DFT results

Within r²SCAN, Zr13Zn2 in P-1 is found to have an elastic constant (C24) of -1.0 GPa, an elastic constant (C25) of -0.3 GPa, an elastic constant (C26) of 4.3 GPa, an elastic constant (C34) of -3.9 GPa, an elastic constant (C35) of 0.1 GPa and an elastic constant (C36) of -5.7 GPa. Within r²SCAN, HfNiRhCu in No. 47 is found to have an elastic constant (C11) of 284 GPa, an elastic constant (C12) of 160 GPa, an elastic constant (C13) of 158 GPa, an elastic constant (C22) of 292 GPa, an elastic constant (C23) of 140 GPa and an elastic constant (C33) of 269 GPa. Within r²SCAN, LaY<sub>3</sub>V<sub>4</sub>O<sub>16</sub> in No. 21 is found to have an elastic constant (C44) of 94.9 GPa, an elastic constant (C55) of 45.3 GPa and an elastic constant (C66) of 45.4 GPa. Within r²SCAN, HfZr<sub>2</sub>Au<sub>4</sub>Sn<sub>4</sub> in No. 121 is found to have an elastic constant (C11) of 146 GPa, an elastic constant (C12) of 86.6 GPa, an elastic constant (C13) of 82.3 GPa, an elastic constant (C33) of 141 GPa, an elastic constant (C44) of 51.3 GPa and an elastic constant (C66) of 56.4 GPa. Within r²SCAN+rVV10, Sr<sub>2</sub>CaSbN in No. 123 is found to have an elastic constant (C11) of 120 GPa, an elastic constant (C12) of 16.2 GPa, an elastic constant (C13) of 26.5 GPa, an elastic constant (C33) of 120 GPa, an elastic constant (C44) of 49.1 GPa and an elastic constant (C66) of 36.5 GPa. Li$_{2}$Al$_{2}$SeS$_{3}$ in C2 was studied in r²SCAN, where its elastic constant (C11) equals 84.1 GPa, its elastic constant (C12) equals 37.9 GPa, its elastic constant (C13) equals 25.4 GPa, its elastic constant (C22) equals 67.6 GPa, its elastic constant (C23) equals 31.9 GPa and its elastic constant (C33) equals 81.3 GPa. PdSO<sub>4</sub> in No. 15 was studied in r²SCAN, where its elastic constant (C46) equals 2.3 GPa. Within r²SCAN, Ca<sub>3</sub>AuSn<sub>3</sub>Ge<sub>2</sub> in No. 189 is found to have an elastic constant (C11) of 72.1 GPa, an elastic constant (C12) of 67.4 GPa, an elastic constant (C13) of 29.5 GPa, an elastic constant (C33) of 111 GPa and an elastic constant (C44) of 16.8 GPa. SrLa<sub>2</sub>SnO<sub>6</sub> in No. 146 was studied in r²SCAN, where its elastic constant (C15) equals 11.6 GPa. LaScS<sub>3</sub> in No. 62 was studied in r²SCAN, where its elastic constant (C11) equals 147 GPa, its elastic constant (C12) equals 55.0 GPa, its elastic constant (C13) equals 64.3 GPa, its elastic constant (C22) equals 133 GPa, its elastic constant (C23) equals 49.4 GPa and its elastic constant (C33) equals 105 GPa. Within r²SCAN, MgMnPt<sub>4</sub>Ga<sub>2</sub> in No. 12 (remark: elastically unstable) is found to have an elastic constant (C46) of -35.7 GPa. LaNi<sub>4</sub>B<sub>4</sub> in No. 86 was studied in r²SCAN, where its elastic constant (C11) equals 295 GPa, its elastic constant (C12) equals 129 GPa, its elastic constant (C13) equals 150 GPa, its elastic constant (C33) equals 286 GPa, its elastic constant (C44) equals 84.5 GPa and its elastic constant (C66) equals 89.5 GPa. Within r²SCAN, Sr<sub>3</sub>NiGa<sub>3</sub> in No. 12 is found to have an elastic constant (C44) of 19.9 GPa, an elastic constant (C55) of 26.0 GPa, an elastic constant (C66) of 15.1 GPa, an elastic constant (C15) of 2.0 GPa, an elastic constant (C25) of 7.3 GPa and an elastic constant (C35) of -3.8 GPa. Gd<sub>2</sub>Te<sub>4</sub>SO<sub>14</sub> in No. 2 was studied in r²SCAN, where its elastic constant (C11) equals 155 GPa, its elastic constant (C12) equals 25.2 GPa, its elastic constant (C13) equals 19.1 GPa, its elastic constant (C22) equals 68.5 GPa, its elastic constant (C23) equals 40.3 GPa and its elastic constant (C33) equals 82.7 GPa. Zintl phase NaTl was studied in r²SCAN, where its elastic constant (C11) equals 26.7 GPa, its elastic constant (C12) equals 22.4 GPa and its elastic constant (C44) equals 18.6 GPa. Ta2Te3S in P-1 was studied in r²SCAN+rVV10, where its elastic constant (C11) equals 112 GPa, its elastic constant (C12) equals 15.7 GPa, its elastic constant (C13) equals 27.5 GPa, its elastic constant (C22) equals 42.0 GPa, its elastic constant (C23) equals 20.5 GPa and its elastic constant (C33) equals 128 GPa. Within r²SCAN, Y5RhIn4 in P4/mmm is found to have an elastic constant (C11) of 92.1 GPa, an elastic constant (C12) of 52.4 GPa, an elastic constant (C13) of 59.9 GPa, an elastic constant (C33) of 86.3 GPa, an elastic constant (C44) of 43.8 GPa and an elastic constant (C66) of 39.1 GPa. Within r²SCAN, La<sub>6</sub>In<sub>5</sub>Sn in No. 65 is found to have an elastic constant (C44) of 32.2 GPa, an elastic constant (C55) of 33.1 GPa and an elastic constant (C66) of 3.4 GPa. Within r²SCAN, Sc<sub>4</sub>SiAsSe<sub>2</sub> in No. 10 is found to have an elastic constant (C11) of 158 GPa, an elastic constant (C12) of 44.9 GPa, an elastic constant (C13) of 52.7 GPa, an elastic constant (C22) of 157 GPa, an elastic constant (C23) of 53.7 GPa and an elastic constant (C33) of 146 GPa. Within r²SCAN, Cr<sub>5</sub>Se<sub>8</sub> in No. 12 is found to have an elastic constant (C11) of 74.9 GPa, an elastic constant (C12) of 38.1 GPa, an elastic constant (C13) of 35.7 GPa, an elastic constant (C22) of 112 GPa, an elastic constant (C23) of 38.9 GPa and an elastic constant (C33) of 117 GPa. Within r²SCAN+rVV10, ZrSnSe<sub>3</sub>S in No. 31 is found to have an elastic constant (C44) of 6.9 GPa, an elastic constant (C55) of 8.6 GPa and an elastic constant (C66) of 29.9 GPa. Within r²SCAN, Pd<sub>8</sub>BiSb<sub>2</sub> in No. 2 is found to have an elastic constant (C45) of -4.7 GPa, an elastic constant (C46) of 0.6 GPa and an elastic constant (C56) of -0.5 GPa. double perovskite La<sub>2</sub>CuIrO<sub>6</sub> in No. 2 was studied in r²SCAN, where its elastic constant (C45) equals 0.7 GPa, its elastic constant (C46) equals -5.5 GPa and its elastic constant (C56) equals -1.4 GPa. TaMo<sub>2</sub>Te<sub>6</sub> in No. 12 was studied in r²SCAN+rVV10, where its elastic constant (C11) equals 32.4 GPa, its elastic constant (C12) equals 21.1 GPa, its elastic constant (C13) equals 25.9 GPa, its elastic constant (C22) equals 121 GPa, its elastic constant (C23) equals 15.5 GPa and its elastic constant (C33) equals 113 GPa.